Computed values

[DFT-PBEsol] Na4SnS4 [P-421c], (001) surface, 3.5 Å film: calculated band-gap energy = 2.23 eV [measured: bulk Na4SnS4 (tetragonal, second modification): band gap 3.25 eV]
[PBE+D3(BJ)] MoS4Ta [No. 59]: calculated band-gap energy = 0.00 eV
[DFT-PBEsol] CaCdSe8Y4 [No. 216]: calculated band-gap energy = 1.19 eV
[GW (G0W0 from PBE)] 3C-CSi: calculated band-gap energy = 2.22 eV [measured: band gap 2.36 eV (3C, 298 K)]
[vdW-DF2] L10 FeNi [No. 123], (110) slab, thickness t = 3.6 Å: calculated band-gap energy = 0.00 eV
[vdW-DF2] NbSi2Ti [No. 71], (010) slab, thickness t = 6.7 Å: calculated band-gap energy = 0.00 eV
[hybrid DFT (HSE06)] pseudobrookite MgO5Ti2: calculated band-gap energy = 4.43 eV [measured: band gap 3.4 eV (pseudobrookite)]
[optB88-vdW] MoSeTe3W [No. 11], two-dimensional structure, layer count 1: calculated band-gap energy = 1.18 eV